formula; case; functional; remark; ΔE_rem (minimum over sites found, any ligands supplied by the surface) [eV]
tetragonal SrTiO3(001) with a TiO2 top layer, initially bare, after 9.9 HF per nm² are adsorbed; removal of one surface atom as SrF2(g), 1.21 nm^2 surface supercell; HSE06//r2SCAN+rVV10; "not checked against measurements; a rebuilt layer, which a real surface needn't reach; an upper bound"; 4.77
Ge(110) with a full top-site H termination (one H per top Ge atom) after adsorbing 4.4 HCl per nm²; removal of one surface atom as GeHCl2(g), 1.36 nm^2 surface supercell; RPBE//r2SCAN+rVV10; "not checked against measurements; a rebuilt layer, which a real surface needn't reach; an upper bound"; 1.76
O-adsorbed GaAs(110) (θ = 4.4 O/nm², initially adsorbate-free surface); removal of one surface atom as AsO(g), 1.35 nm^2 surface supercell; HSE06//r2SCAN+rVV10; "not checked against measurements; a rebuilt layer, which a real surface needn't reach; an upper bound"; 4.04
W(110), with half a layer of O in threefold hollows (2×1), after adsorbing 3.5 F per nm²; removal of one surface atom as WO2F2(g), 1.13 nm² cell; RPBE//r2SCAN+rVV10; "not checked against measurements; an upper bound"; 4.83
4H-SiC(0001), with one H on each top Si atom, after replacing 6.1 H per nm² by Br; removal of one surface atom as SiBr(g), 0.98 nm² cell; rev-vdW-DF2//r2SCAN+rVV10; "not checked against measurements; an upper bound; on the hexagonally stacked one of this polytype's two terraces"; 8.63
N-covered Mo(211) at a coverage of 1.0 N atoms/nm², starting from the clean surface; removal of one surface atom as Mo(g), 0.97 nm^2 surface supercell; r2SCAN+rVV10; "not checked against measurements; an upper bound; its electronic state is in doubt; r2SCAN+rVV10's magnetism here may be an artefact"; 7.29
diamond(111), with one H on each top C atom, after adsorbing 4.6 H per nm²; removal of one surface atom as CH2(g), 0.88 nm^2 surface supercell; rev-vdW-DF2//r2SCAN+rVV10; "not checked against measurements; a rebuilt layer, which a real surface needn't reach; an upper bound"; 5.75